DFT results

When SiHCl$_{3}$(ads) on clean Rh(111) (adsorbed as the whole molecule, 1.01 per square nanometre) is calculated with r2SCAN+rVV10 (remark: at best metastable, as a reacted form is lower in r2SCAN+rVV10), the length of the shortest adsorbate-to-surface Cl-Rh bond is 2.77 angstrom, the largest Si-Cl bond length change upon adsorption is 0.010 angstrom and the largest Si-H bond length change upon adsorption is 0.001 angstrom.